Calculated properties

RaMnBi2 (I4/mmm)
functional: r2SCAN+rVV10
sizes of spin moments (with spin-orbit coupling, Mn): 4.31 μB

TcBa2NaN4 (Pmmn, orthorhombic)
functional: r²SCAN
mean electron effective mass: 0.81 electron masses

FrCu3SeS (P3m1)
functional: r2SCAN+rVV10
field gradient Vzz (Fr): -0.98 ×10²¹ V/m²
field gradient's asymmetry (Fr): 0.00
field gradient Vzz (Cu): -7.87 ×10²¹ V/m²
field gradient's asymmetry (Cu): 0.02
quadrupole coupling size (Cu): 41.9 MHz
highest NQR line (Cu): 20.9 MHz

Bi4ZnMgCa2 (I-4m2, tetragonal)
functional: r2SCAN+rVV10
interband ε2 (0.5 eV): 11
interband ε2 (0.75 eV): 7.9
interband ε2 (1 eV): 6.4
interband ε2 (1.25 eV): 4.4
interband ε2 (1.5 eV): 5.3
interband ε2 (2 eV): 9.6

Zn2Rh3Ta (P4/mmm, tetragonal)
functional: r²SCAN
nearest neighbours (Rh–Zn): 2.60 Å
nearest neighbours (Ta–Rh): 2.66 Å

Ir2NiTi (P4/mmm, tetragonal)
functional: r²SCAN
quadrupole coupling size (Ni): 5.37 MHz
highest NQR line (Ni): 2.69 MHz

HoErCF2 (P3m1)
functional: r2SCAN shifted to the HSE06 gap
refractive index at long wavelengths: 2.46
electronic permittivity: 6.07
refractive index at 589 nm: 3.03
birefringence at long wavelengths: 0.251
birefringence at 589 nm: 0.781
onset of direct absorption at 1 per μm: 2.16 eV

Co2Fe3 (P4/mmm, tetragonal)
functional: r²SCAN
reflectance (450 nm): 51 %
reflectance (550 nm): 52 %
reflectance (633 nm): 53 %
reflectance (650 nm): 53 %

Na2CdIrCl8 (P2/m)
functional: r2SCAN+rVV10
mean spins with what they induce (Ir): 1 μB

Al2CaTeO6 (C2/c, monoclinic)
functional: r²SCAN
electron density of states mass: 4.9 m_e
effective density of conduction states at 300 K: 2.7e+20 per cm³
distance to the next conduction band: 0.36 eV
hole mass: 3.3 m_e
hole density of states mass: 5.0 m_e
effective density of valence states at 300 K: 2.8e+20 per cm³

ZrGa2Ba3O8 (P-3m1, trigonal)
functional: r²SCAN
mean Bader basin volume (Ba): 23.6 Å³
mean Bader basin volume (Ga): 8.8 Å³
mean Bader basin volume (Zr): 9.8 Å³
mean Bader basin volume (O): 15.2 Å³

NiICl (C2/m)
functional: HSE
calculated band gap: 2.4 eV

Sn5Rh6Ca3 (Pmmn, orthorhombic)
functional: r²SCAN
resistivity times mean free path along worst axis: 85.2 ×10⁻¹⁶ Ω m²

TiAg2Zn4 (Cmmm)
functional: r²SCAN
formation energy: -0.1 eV per atom

Sn3Zr5Ge (P63/mcm, hexagonal)
functional: r²SCAN
remark: metallic, and in good metals electrons carry most of the heat
bulk over shear modulus: 1.51
longitudinal sound speed: 5.38 km/s
transverse sound speed: 3.19 km/s
mean sound speed: 3.53 km/s
Debye temperature: 378 K
minimum lattice thermal conductivity: 0.85 W/(m K)

LiAmC2N4 (P21/m, monoclinic)
functional: r²SCAN
electrons per atom (filled shells, N 2p): 3.9
band centre from the valence band top (filled shells, N 2p): -4.16 eV

Mn5TaTi4 (P4/mmm, tetragonal)
functional: r²SCAN
states at the Fermi level per eV per atom of its element (Ti 3d): 0.57
states at the Fermi level per eV per atom of its element (Ta 5d): 0.18
states at the Fermi level per eV per atom of its element (Mn 3d): 0.68

Pd6Y5Ca (Immm, orthorhombic)
functional: r²SCAN
nearest neighbours (Y–Pd): 2.96 Å
nearest neighbours (Ca–Pd): 3.11 Å

Ba2Cu2Cm2Ti2O11 (P4/mmm)
functional: r2SCAN+U
nearest neighbours (Ti–O): 1.85 Å
nearest neighbours (Cu–O): 1.96 Å
nearest neighbours (Cm–O): 2.47 Å
nearest neighbours (Ba–O): 2.79 Å

C8H24Cl6N2Re (Fm-3m, cubic)
functional: r2SCAN+rVV10
gap slope with pressure: -49.6 meV/GPa
calculated gap slope with log volume: 0.55 eV
calculated least direct gap slope with log volume: 0.41 eV
log moment slope with log volume: 0.01
hydrostatic bulk modulus: 11.0 GPa

Ga3PtCe (I4mm, tetragonal)
functional: r²SCAN
mean Bader basin volume (Ce): 21.5 Å³
mean Bader basin volume (Pt): 25.3 Å³
mean Bader basin volume (Ga): 17.1 Å³

Nd2NCl3 (Pbcn, orthorhombic)
functional: r²SCAN
formation energy: -2.4 eV per atom

MgB9N (R-3m, rhombohedral)
functional: r2SCAN shifted to the HSE06 gap
refractive index at long wavelengths: 2.63
electronic permittivity: 6.92
refractive index at 589 nm: 2.75
birefringence at long wavelengths: 0.083
birefringence at 589 nm: 0.107
onset of direct absorption at 1 per μm: 3.04 eV

MnCrAs (P4/nmm, tetragonal)
functional: r²SCAN
colour CIELAB (L*): 72
colour CIELAB (a*): -1
colour CIELAB (b*): 2
colour CIELAB (C*): 2

AgZn3Ga (Cmcm)
functional: r²SCAN
absorption of a small sphere in water (400 to 700 nm): 6.7 μm²/μm³
absorption of a small sphere in water (700 to 1350 nm): 2.8 μm²/μm³

Re2CuO8 (P-1, triclinic)
functional: r2SCAN+rVV10 shifted to the HSE06 gap
onset of direct absorption at 1 per μm: 3.78 eV
calculated onset above band gap: 0.08 eV
onset of direct absorption at 10 per μm: 5.45 eV
direct absorption at 589 nm: 0.00 per μm
efficiency of an ideal solar cell 0.5 μm thick by direct absorption: 0.3 %

MnBiLiF6 (P-31c, trigonal)
functional: r2SCAN+U
volume: 13 Å³ per atom

Al2ZrSc (Pmmm, orthorhombic)
functional: r²SCAN
mean Bader basin volume (Sc): 12.6 Å³
mean Bader basin volume (Zr): 18.2 Å³
mean Bader basin volume (Al): 23.2 Å³

AlAu5Pd6 (Cmmm, orthorhombic)
functional: r²SCAN
mean Bader basin volume (Pd): 16.0 Å³
mean Bader basin volume (Au): 17.6 Å³
mean Bader basin volume (Al): 6.9 Å³

CoFeCaC2 (I-4m2, tetragonal)
functional: r²SCAN
mean Bader basin volume (Ca): 12.8 Å³
mean Bader basin volume (Fe): 9.6 Å³
mean Bader basin volume (Co): 9.8 Å³
mean Bader basin volume (C): 12.7 Å³

Ga3InRh4Ca2 (P-4m2, tetragonal)
functional: r²SCAN
permittivity at 633 nm (ε1): -7.6
permittivity at 633 nm (ε2): 17

Sn2Ni3CuS8 (Imm2, orthorhombic)
functional: r²SCAN
electrons per atom (filled shells, Cu 3d): 9.6
band centre from the Fermi level (filled shells, Cu 3d): -2.19 eV
electrons per atom (filled shells, Ni 3d): 8.5
band centre from the Fermi level (filled shells, Ni 3d): -2.56 eV
electrons per atom (filled shells, Sn 5s): 1.2
band centre from the Fermi level (filled shells, Sn 5s): -8.57 eV